First-principles data

compound & space group & case & functional & remark & result \\
\hline
atomic F adsorbate on the Ti(0001) slab & - & most favorable site, 1.9 F atoms nm⁻² & BEEF-vdW on rescaled rev-vdW-DF2 geometries & the same calculation in rev-vdW-DF2 missed its lab check on pure metals; magnetic, but relaxed without spin & reaction energy of HF(g) → F* + ½ H$_{2}$(g), negative if exothermic -2.88 eV \\
zinc-blende SiGe & F-43m & Fe on Si's site, an ordered alloy, charge 0, spin 2, about C3v symmetry, nucleus: Si with 4 Ge at 2.39 to 2.40 Å, 7.86 Å from the atom with the most spin, mean of 6 alike & DD-PBE0 on HSE06 geometries & - & spin density integrated over the atom's Voronoi cell 0.009 electrons \\
amorphous In-Ga-Zn-O (In:Ga:Zn = 3:1:1) & - & O atom (bonded to 1 In, 1 Ga and 2 Zn; 2.57 Å from the defect) at an O vacancy with one H 3.6 Å away (charge -1; as H on metal; the missing O was bonded to 2 In and 1 Zn; the metals nearest to the vacant site are In at 1.6 Å, In at 2.1 Å, In at 2.2 Å, Zn at 2.6 Å and Zn at 3.1 Å) & HSE06 on r²SCAN geometries & such values missed their lab check; a learned potential made the glass; it may ionize in a larger cell; metals trap two of the electrons, and in HSE06 such forms are almost never as stable as charge +1 & NQCC C_Q for ¹⁷O -3.52 MHz \\
(101)-oriented alpha-cristobalite SiO$_{2}$ with 4.9 Q3 Si-OH surface sites per nm² & - & band of the bend of OH bonded to Si (mixed with the Si-O stretch of OH bonded to Si; one mode per cell) at the reacting site after the step O-H* + Hf(MeCp)2Me(OMe) → O-Hf(MeCp)2Me* + MeOH, computational cell 1.6 nm² in area & rev-vdW-DF2 & not checked against measurements; the product may have lower forms & per-cell infrared absorption intensity for light polarized normal to the surface 56 km/mol \\
CHCNH(ads) → CHCN(ads) + H(ads) on Al/Cu-terminated η2-CuAl(001) in the b < c < a axis setting & - & - & harmonic transition-state theory on rev-vdW-DF2 & this method missed its lab check on barriers & log10(k$_{1}$/s⁻¹), forward step, T = 200 °C 6.4; log10(k$_{1}$/s⁻¹), forward step, T = 300 °C 7.5; log10(k$_{1}$/s⁻¹), forward step, T = 400 °C 8.3; log10 of the reverse rate coefficient in s⁻¹ per surface site at 300 °C, for unit coverages of the reacting species 3.3 \\
hafnon (hafnium silicate) & - & lanthanum–phosphorus complex (La$_{\mathrm{Hf}}$–P$_{\mathrm{Si}}$), charge +1, spin 1/2, about C2v symmetry, nucleus: O with 1 Si at 1.61 Å and 2 Hf at 2.09 to 2.34 Å, 4.18 Å from the atom with the most spin, mean of 2 alike & HSE06 & - & spin-up minus spin-down p occupation in the atom's PAW sphere 0.069 electrons \\
NbSi2 & P6222 & Be migration by the vacancy mechanism, on Si's site, paired with a vacancy of Si, rich limits set by the pure elements or spontaneous vacancies, ignoring other compounds & PBEsol on r²SCAN geometries & the same calculation in r2SCAN missed its lab check; diffusion in real samples may be far faster & E$_{a}$ for diffusion, equilibrium c$_{v}$, Nb-rich 2.74 eV; E$_{a}$ for diffusion, equilibrium c$_{v}$, Si-rich 3.73 eV \\
amorphous gallium zinc oxide with an atomic Ga:Zn ratio of 1:5 & - & H atom (neighbours Ga at 1.58 Å (which has 3 O), Zn at 1.76 Å (3 O); nearest O at 2.44 and 2.60 Å) at an O vacancy holding one H (charge 0; as H on metal; the missing O was bonded to 2 Ga and 1 Zn; nearest metals Ga at 1.8 Å, Ga at 1.8 Å, Zn at 1.9 Å, Zn at 3.3 Å and Zn at 3.4 Å) & HSE06 on r²SCAN geometries & not checked against measurements; a learned potential made the glass; it may ionize in a larger cell; this form is never the stable one in HSE06 & ¹H isotropic hyperfine coupling constant 98 MHz; principal value of A(¹H) with the smallest magnitude 93.0 MHz; principal value of A(¹H) with the second-largest magnitude 94.0 MHz; A$_{max}$(¹H) (hyperfine principal value of largest magnitude) 108 MHz \\
hydroxylated wurtzite ZnO(0001), with 5.6 bridging OH per nm² & - & surface O atom (bonded to H and 2 Zn; accepting an H bond from O; 0.1 Å above the adsorbate-free surface's top heavy atom) beside the adsorbed product of the step O-H* + Ta(NMe2)5 → O-Ta(NMe2)4* + HNMe2, coverage 0.92 per nm² & r²SCAN ΔSCF on r²SCAN+rVV10 geometries & its lab check passed, but had no case like this; the slab has an unscreened polarization field; the slab's own field lowers the top's lines by roughly 0.2 eV against the substrate's; the product may have lower forms & O 1s core ionization energy (relative to the vacuum level of the surface with no adsorbate, calibrated using one experimental peak) 534.39 eV; O 1s binding energy shift relative to the substrate peak 1.11 eV; O 1s BE shift from the substrate line (initial-state part only) 0.18 eV \\
Al2SbAs & P-4m2 & Mo on Al's site, an ordered alloy, with the pure elements as reservoirs & r²SCAN+rVV10 with HSE06 band edges & not checked against measurements & E$_{form}$ (E$_{F}$ at midgap) 2.88 eV; favoured charge state with the Fermi energy at the middle of the band gap 1 e \\
ruthenium monosilicide & Pm$\bar{3}$m, #221 & zinc diffusion by exchange with a vacancy, replacing ruthenium, with a ruthenium-site vacancy as its partner & r2SCAN & - & net Bader charge of the Zn atom in the transition state 0.33 e; μ(Zn) at the transition state 0 μB; V$_{rel}$ (saddle point) 6.0 Å3; minimum Zn-Si distance at the transition state 2.57 Å; minimum Zn-Ru distance at the transition state 2.77 Å \\
Hf$_{0.5}$Zr$_{0.5}$O$_{2}$ (polar orthorhombic Pca2₁) doped with Eu on 12.5% of the cation sublattice and charge-balanced by vacancies on 3.12% of O sites & - & zero stress, single Hf$_{14}$Zr$_{14}$Eu$_{4}$O$_{62}$ SQS, single domain, axis 1 ∥ long axis, axis 3 ∥ P (fluorite reference) & PBEsol & not checked against measurements & C44 69 GPa; C55 56 GPa; C66 93 GPa \\